Computed values

[DFT (PBEsol)] Al8PAs3Sb4 in R3m, Sn substituting for Sb (site 1 of 4), 8.33% Sn (remark: doubtful): total magnetization of the cell = 0.137 μB, maximum spin magnetic moment on a single atom = 0.021 μB
[DFT (PBEsol)] NiAg2CuO4 in P2/m, neutral Ni vacancy, 32-atom cell (remark: doubtful: this method may have relaxed the cell to another structure than the given one): DOS near EF (about ±0.4 eV) = 0.532 states/eV per atom, spin polarization near the Fermi level = -5.31 %, total magnetization of the cell = 3.515 μB, maximum spin magnetic moment on a single atom = 0.420 μB
[WC] SrAl2As2 in R-3m, neutral Al interstitial, 35-atom cell, from the pure elements (remark: doubtful: it includes the strain energy of another functional's geometry): formation energy = 1.90 eV
[PET-OMat-S (machine-learned potential)] Co2 Cu1 Ni2 in P3̄m1: elastic stiffness constant C44 = 71.64 GPa, VRH Poisson's ratio = 0.287, longitudinal acoustic velocity (polycrystalline average) = 5.640 km s⁻¹, aggregate shear-wave velocity VS = 3.084 km s⁻¹, Debye temperature from elastic wave velocities = 460.9 K
[HSE06 hybrid DFT] Al1 Ca2 F8, (100)-oriented film, thickness: approx. 13 Å, indexing: ordered cell, substitution: Mg for outermost Ca: calculated bandgap energy = 0.00 eV
[DFT (PBEsol)] Ca2VIr3 in P63/mmc, neutral Ca vacancy, 36-atom cell: DOS near EF (about ±0.4 eV) = 0.771 states/eV per atom
[r2SCAN meta-GGA] L12 VPd₃: DOS near EF (about ±0.4 eV) = 0.967 states/eV per atom, spin polarization near the Fermi level = 58.35 %, maximum spin magnetic moment on a single atom = 1.613 μB
[r2SCAN meta-GGA] Sc3Cu2Zn3 in P-62m, Ga substituting for Zn, 1 in 9: DOS near EF (about ±0.4 eV) = 0.723 states/eV per atom